Calculated properties

non-crystalline TiO2, reaction Ti-O + CH3OH → Ti-OCH3 + H-O of one molecule with one Ti-O bond, at one 1.97 Å bond picked as typical, with the attacked Ti bonded to 6 O, and the leaving O to 3 Ti at angles of 102° and 145° to the bond, with the molecule beside it, before it reacts
functional: r2SCAN+rVV10
remark: a learned potential made the glass; other bonds change too
distance from the attacked Ti to the leaving O: 1.99 Å
distance from the attacked Ti to the molecule's O: 4.57 Å
distance from the molecule's O to the transferred H: 1.09 Å
distance from the leaving O to the transferred H: 5.04 Å